| compound | space group | system | theory | remark | result | experimental value |
|---|---|---|---|---|---|---|
| C3H5N9 | P-1 | +1.5% biaxial strain in the (001) plane | HSE06+D3 | - | theoretical minimum vertical band gap 4.805 eV; E_strained − E_unstrained 0.280 meV/atom; average in-plane normal stress (+ tensile, − compressive) 0.565 GPa | - |
| CoSnF₆ | I4/m | ferromagnetic (101) sheets with alternating magnetization | HSE06 hybrid DFT | doubtful: the cells may differ in a second way, such as a distortion that only some of them made, so their differences needn't come from the stated change | theoretical band gap Eg 3.82 eV | - |
| Zr₃HfCN₃ | P4/mmm | - | v2-sregTM | - | theoretical band gap Eg 0.00 eV | - |
| Sn5S7 | P-3m1 | +1.6% biaxial strain in the (0001) plane | r2SCAN+rVV10 | - | DOS within ~0.4 eV of EF 0.342 states/eV per atom; average in-plane normal stress (+ tensile, − compressive) 1.247 GPa | - |
| krypton | Fm-3m | +1% equibiaxial strain in (111) | mBEEF | - | electron effective mass m* 0.54 m₀ | unstrained Kr (solid, Fm-3m): electron mass = 0.5 m_e (from Wannier series of methyl iodide impurity, impurity absorption spectra) |
| lithium orthoniobate | P2/c | - | DFT (PBEsol) | without LO-TO splitting | highest Γ-point phonon frequency 781 cm⁻¹ | - |
| Hf₂TaV₃C₄ | P-3m1 | - | DFT (PBEsol) | - | volume per atom 12.3 Å3/atom | - |
| Mg3CdZn2S6 | Cm | - | DFT (PBEsol) | - | theoretical density 3.234 g cm⁻³; ⟨dNN⟩ 2.380 Å; a 14.57 Å; cell length b 3.943 Å; length of lattice vector c 9.418 Å; lattice angle β of the conventional cell 105.2 deg | - |